Crystal; Space group; Case; Method; Result
Mg4CdS5; I-4, tetragonal; silver-for-cadmium substitution; the study of a defect (r2SCAN+rVV10, along one configuration coordinate); "room-temperature width of the acceptor's emission band 0.37 eV; defect's Huang-Rhys factor 10.0"
Sr2ZnGe2OSe6; P-421m; As on Se's site; the study of a defect (r2SCAN+rVV10, along one configuration coordinate); "room-temperature width of the acceptor's emission band 0.36 eV; defect's Huang-Rhys factor 14.9"
LaAu3O6; C2/c, monoclinic; nitrogen-for-oxygen substitution; the study of a defect (r2SCAN, along one configuration coordinate); "room-temperature width of the acceptor's emission band 0.34 eV; defect's Huang-Rhys factor 7.1"
K2HgSnS4; I-42m; Au on Hg's site; the study of a defect (r2SCAN+rVV10, along one configuration coordinate); "room-temperature width of the acceptor's emission band 0.47 eV; defect's Huang-Rhys factor 34.9"
Se2S7; C2, monoclinic; arsenic-for-selenium substitution; the study of a defect (r2SCAN+rVV10, along one configuration coordinate); "room-temperature width of the acceptor's emission band 0.27 eV; defect's Huang-Rhys factor 10.0"
CuMgPS4; I-4, tetragonal; nickel-for-copper substitution; the study of a defect (r2SCAN, along one configuration coordinate); "room-temperature width of the acceptor's emission band 0.32 eV; defect's Huang-Rhys factor 7.2"
TeSe; P1; Sb on Te's site; the study of a defect (r2SCAN+rVV10, along one configuration coordinate); room-temperature width of the acceptor's emission band 0.10 eV
ThPI; R-3m; Si on P's site; the study of a defect (r2SCAN+rVV10, along one configuration coordinate); "room-temperature width of the acceptor's emission band 0.35 eV; defect's Huang-Rhys factor 46.6"
KSr4P2I3; R-3m, rhombohedral; tellurium-for-iodine substitution; r2SCAN meta-GGA; "room-temperature width of the acceptor's emission band 0.31 eV; defect's Huang-Rhys factor 16.0"
In2AlAs3; I-4m2, tetragonal; germanium-for-arsenic substitution; the study of a defect (r2SCAN+rVV10, along one configuration coordinate); room-temperature width of the acceptor's emission band 0.16 eV
Sr3SnTe4; Cmmm, orthorhombic; sodium-for-strontium substitution; the study of a defect (r2SCAN, along one configuration coordinate); "room-temperature width of the acceptor's emission band 0.31 eV; defect's Huang-Rhys factor 23.5"
SrCa3P2I2; R-3m, rhombohedral; rubidium-for-strontium substitution; the study of a defect (r2SCAN, along one configuration coordinate); "room-temperature width of the acceptor's emission band 0.34 eV; defect's Huang-Rhys factor 13.7"
LiAgAlBS4; I-4; P on S's site; the study of a defect (r2SCAN, along one configuration coordinate); "room-temperature width of the acceptor's emission band 0.31 eV; defect's Huang-Rhys factor 5.2"
Ba3PtZrSe2S4; Cc, monoclinic; potassium-for-barium substitution; the study of a defect (r2SCAN, along one configuration coordinate); "room-temperature width of the acceptor's emission band 0.37 eV; defect's Huang-Rhys factor 15.2"
CsInS2; C2/c, monoclinic; zinc-for-indium substitution; the study of a defect (r2SCAN, along one configuration coordinate); "room-temperature width of the acceptor's emission band 0.58 eV; defect's Huang-Rhys factor 48.4"
CdBe2S3; Cmc2_1, orthorhombic; lithium-for-beryllium substitution; the study of a defect (r2SCAN, along one configuration coordinate); "room-temperature width of the acceptor's emission band 0.44 eV; defect's Huang-Rhys factor 10.9"